tetragonal Ti3Nb (I4/mmm), (100) slab, d_slab = 6.0 Å | DFT-PBE | γ_surf 1.70 J m⁻²
cubic molybdenum (Im-3m), (110) slab, d_slab = 11.1 Å | PET-OMAD-S (machine-learned potential) | γ_surf 3.00 J m⁻²; vs expt.: Mo (bcc, Im-3m): mean surface energy = 2.2 J/m²